DFT results

r²SCAN gives ScCu2Ag2Sn (space group Imm2) (1 + 1 superlattice) a mean distance from Ag to its 6 nearest neighbours of 2.665 Å.
PBEsol predicts that KAgBr2 (space group Pmmm, orthorhombic) ((3+3) SL) has a mean distance from Ag to its 6 nearest neighbours of 2.922 Å.